Calculated properties

Formula  Space group  Case  Functional  Remark  Binding energy E$_{b}$ (positive values indicate an attractive interaction) [eV]
Mo  Im-3m  C-N pair (interstitial C and interstitial N), 108-site supercell, 2.85 Å apart, sharing 2 host neighbours, C beside 6 Mo, N beside 6 Mo  r2SCAN meta-GGA  not checked against measurements; the interaction reaches far, so further shells and periodic images may matter  0.351